compound & symmetry & case & theory & remark & substitution energy [eV] \\
\hline
AgP2VS6 & - & Mg substituting for P in a sheet, 1 in 4 & HSE & not the ground state & 1.30 \\
orthorhombic Zn₃BeO₄ & Pmn2₁ & substitutional Cd on the Zn site (site 2 of 2), 1/12 substitution & GGA-PBEsol & - & 1.22 \\
tetragonal Al₅In₂Sb₇ & I4̄m2 & substitutional Sn on the Al site (site 3 of 3), 1/10 substitution & DFT-LDA & doubtful: it includes the strain energy of another functional's geometry & 1.00 \\
orthorhombic Ni₃PdSr₂Ge₄ & C222 & substitutional Al on the Ge site (site 1 of 3), 1/12 substitution & PET-MAD-S 1.6 (machine-learned potential) & - & 0.09 \\
2H-WTe2 & P63/mmc & I substituting for Te, 1 in 16 & PET-OMat-S (machine-learned potential) & doubtful: it includes the strain energy of another functional's geometry & 0.87 \\
monoclinic Al₆WTi & C2/m & substitutional Zr on the Ti site, 1/6 substitution & r²SCAN & - & 0.00 \\
tetragonal SnGe & P4̄m2 & substitutional Sb on the Sn site (site 1 of 2), 1/16 substitution & MACE-MPA-0 (machine-learned potential) & - & 0.14 \\
orthorhombic TiZr₂GeO₈ & Cmmm & substitutional P on the O site (next to 1 Ge and 2 Zr), 1/32 substitution & MACE-MPA-0 (machine-learned potential) & - & 6.68 \\
CaNiGa6 & P4/mmm & Zn substituting for Ga (5-fold site), 1 in 24 & PET-OMat-S (machine-learned potential) & - & 0.07 \\
cubic Fe₄TiMg & F4̄3m & substitutional Ag on the Mg site, 1/4 substitution & r2SCAN+rVV10 & doubtful: it includes the strain energy of another functional's geometry & 0.22 \\
rhombohedral Al₆Ge₅ & R3̄c & substitutional Ga on the Ge site (6-fold site), 1/30 substitution & GGA-PBEsol & doubtful & 0.32 \\
monoclinic Al₃GaP₂Sb₂ & Cm & substitutional Ge on the Sb site (site 2 of 2), 1/12 substitution & r²SCAN & - & 0.76 \\
monoclinic TaTi₄Ge₃ & C2/c & substitutional As on the Ge site (next to 2 Ge and 8 Ti), 1/12 substitution & GGA-PBEsol & doubtful: it relaxed to a cell whose proportions differ from the given one's by over 8% & -0.34 \\
tetragonal BiSn₄Te₅ & I4/m & substitutional Se on the Te site (next to 1 Bi and 5 Sn), 1/15 substitution & r²SCAN & - & -0.18 \\
trigonal Zn₂CdMgTe₄ & P3m1 & substitutional Bi on the Te site (next to 4 Zn), 1/16 substitution & r²SCAN & - & 2.07 \\
trigonal In₃Pt₂ & P3̄m1 & substitutional Au on the Pt site, 1/18 substitution & r2SCAN+SOC & doubtful: it includes the strain energy of another functional's geometry & 0.86 \\